DFT results

compound, case, method, remark, Gibbs free energy change from the separated reactants to the product complex at 25 °C [kJ mol⁻¹]
"H₃PO₄-assisted hydrolysis of the Si–N bond of SiF-NH at a corner of the Si₄(NH)₆ cage (silicon nitride cluster model, other corners H-terminated) in aqueous solution", "3 additional explicit water molecules, 1 M etchant, associative mechanism", ωB97M-V/SMD//B3LYP-D4, this method missed its lab check, -120.1
aqueous cleavage of the Si-Si bond of SiH2-SiH2 in the ring SiH2(SiH2)3 (a cluster model of amorphous silicon) by HF, "3 additional explicit water molecules, 1 M etchant, associative mechanism", DLPNO-CCSD(T)/CBS//B3LYP-D4 plus ωB97M-V/SMD solvation, this method missed its lab check, -91.4
breaking of the silicon-silicon bond in Si(OH)₃-SiH₂OH (a molecular model of silicon) by the HF₂⁻ ion in water, "3 additional explicit water molecules, 1 M etchant, associative mechanism", LC-ωPBE-D3(BJ)/SMD//B3LYP-D4, this method missed its lab check, -113.2
H₃PO₄-induced splitting of the Si–N bond in a water-solvated silicon nitride cluster (Si(NHSiH₃)(NH₂)₂-NHSiH₃), "3 additional explicit water molecules, 1 M etchant, associative mechanism", PBE0-D3(BJ)/SMD//B3LYP-D4, this method missed its lab check, -54.2
Si–N bond cleavage by HF₂⁻ at SiF₂-NH in the SiF₂NH(SiH₂NH)₂ ring (silicon nitride cluster model) in aqueous solution, "3 additional explicit water molecules, 1 M etchant, associative mechanism", r²SCAN-D4/SMD//B3LYP-D4, this method missed its lab check, -79.5
aqueous-phase Hf–O bond breaking by the HF₂⁻ anion in hafnium silicate modeled by the HfF₃-OSi(OH)₃ cluster, "microsolvated by 3 extra waters, 1 mol/L etchant, metal binds the entering ligand first", r²SCAN-D4/SMD//B3LYP-D4, "this method missed its lab check; includes the metal's uptake of water; the metal may hold too few waters; forms with a further bridge, which can be much lower, were left out", -145.2
Si-H bond cleavage in Si(OSiH₃)₂(SiH₃)-H (cluster model of Si native oxide) by aqueous HF₂⁻, "3 additional explicit water molecules, 1 M etchant, associative mechanism", ωB97M-V/SMD//B3LYP-D4, this method missed its lab check, -97.4
aqueous cleavage of the Si-O bond of Si(OH)2-O in the ring Si(OH)2O(Si(OH)2O)3 (a cluster model of SiO2) by HF with H3O⁺, "3 additional explicit water molecules, 1 M preassociated etchant, associative pathway", PBE0-D3(BJ)/SMD//B3LYP-D4, this method missed its lab check, -11.0
HF-induced splitting of Ti(OH)₂F-OTi(OH)₃ (TiO₂ model cluster) at its Ti–O bond under aqueous conditions, "microsolvated by 3 extra waters, 1 mol/L etchant, metal binds the entering ligand first", LC-ωPBE-D3(BJ)/SMD//B3LYP-D4, "this method missed its lab check; includes the metal's uptake of water; the metal may hold too few waters; forms with a further bridge, which can be much lower, were left out", -4.3
oxidation of Si(OH)₃–SnH₃ (SiGeSn model cluster) at the Si–Sn bond by CH3COOOH(aq), "with 3 extra water molecules treated explicitly, 1 mol L⁻¹ etchant, oxidation via a multistep mechanism", LC-ωPBE-D3(BJ)/SMD//B3LYP-D4, this method missed its lab check, -457.9
wet-etch reaction in which aqueous H₂F₃⁻ breaks the Ge-Ge bond of germanium modeled as a Ge(GeH₃)(OH)₂-GeH₃ cluster, "3 additional explicit water molecules, 1 M etchant, associative mechanism", ωB97M-V/SMD//B3LYP-D4, this method missed its lab check, -6.4
the aqueous cleavage of the Si-Si bond of Si(SiH3)(SnH3)(OH)-SiH3 (a cluster model of SiGeSn) by F⁻, "3 further explicit waters, etchant at 1 mol/L, associative path", PBE0-D3(BJ)/SMD//B3LYP-D4, this method missed its lab check, -31.7